Crystal; Symmetry; Case; Method; Result
Ca2PtGaO6; #148; under an applied pressure of 8 GPa; r2SCAN-L; DOS near EF (about ±0.2 eV) 0.520 states/eV per atom
CaCdGe; P4/nmm; -; PET-MAD-S 1.6 (machine-learned potential); "single-crystal elastic constant C44 33.94 GPa; Voigt-Reuss-Hill Poisson ratio ν_VRH 0.248; longitudinal acoustic velocity (polycrystalline average) 4.239 km/s; transverse acoustic velocity vT in polycrystalline form 2.454 km/s; Debye temperature derived from elastic moduli 282.9 K"